rhombohedral Fe₃TiSn₂(PO₄)₆ (R3)
functional: r2SCAN+U
nearest neighbours (P–O): 1.52 Å
nearest neighbours (Fe–O): 1.90 Å
nearest neighbours (Ti–O): 1.92 Å
nearest neighbours (Sn–O): 2.24 Å

KGa2VO6 (C2/c)
functional: DFT-r2SCAN
mean electron mass: 2.80 m_e

orthorhombic TaIrPd (Cmcm)
functional: DFT-r2SCAN
unscreened plasma energy of free electrons: 3.73 eV
least unscreened plasma energy over polarisations: 2.64 eV
lowest plasmon: 21.92 eV
sunlight absorbed by an opaque piece: 44 %
daylight through a 10 nm film: 17 %
width of hyperbolic range: 0.00 eV

rhombohedral MgZr₂N (R3m)
functional: DFT-r2SCAN
mean Bader basin volume (Mg): 11.1 Å³
mean Bader basin volume (Zr): 22.2 Å³
mean Bader basin volume (N): 12.5 Å³

tetragonal Sr₂Mg₄Au₃In (P-4m2)
functional: DFT-r2SCAN
mean Bader charge (Sr): 1.39 e
mean Bader charge (Mg): 1.41 e
mean Bader charge (Au): -2.41 e
mean Bader charge (In): -1.20 e

Ca2Ni4InSn3 (P-4m2)
functional: DFT-r2SCAN
colour CIELAB (L*): 79
colour CIELAB (a*): 2
colour CIELAB (b*): 11
colour CIELAB (C*): 12

monoclinic ZrNb₅C₅ (C2/m)
functional: DFT-r2SCAN
reflectance (450 nm): 46 %
reflectance (550 nm): 53 %
reflectance (633 nm): 53 %
reflectance (650 nm): 52 %

cubic NaGaCr₄S₈ (F-43m)
functional: r2SCAN shifted to the HSE06 gap
refractive index at long wavelengths: 2.75
electronic permittivity: 7.57
refractive index at 589 nm: 3.14
onset of direct absorption at 1 per μm: 2.28 eV
calculated onset above band gap: 0.06 eV
onset of direct absorption at 10 per μm: 2.66 eV

Sr2SnSe4 (P21/m), 119Sn Mössbauer spectrum
functional: r2SCAN+rVV10
isomer shift against CaSnO3 or SnO2 (Sn): 1.44 mm/s
quadrupole splitting (Sn): 0.21 mm/s
field gradient Vzz (Sn): -2.54 ×10²¹ V/m²
field gradient's asymmetry (Sn): 0.23

tetragonal Y₂Ir₃ZnGa₄ (P-4m2)
functional: DFT-r2SCAN
bulk modulus: 136 GPa

cubic CaCu₃Cr₂Sb₂O₁₂ (Pn-3)
functional: r2SCAN+U
bulk modulus: 210 GPa

monoclinic Pd₈As₂Te (C2/m)
functional: DFT-r2SCAN
unscreened plasma energy of free electrons: 3.46 eV
least unscreened plasma energy over polarisations: 2.73 eV
plasmonic quality −ε1/ε2 at 633 nm: 0.30
sunlight absorbed by an opaque piece: 40 %
daylight through a 10 nm film: 32 %
width of hyperbolic range: 0.00 eV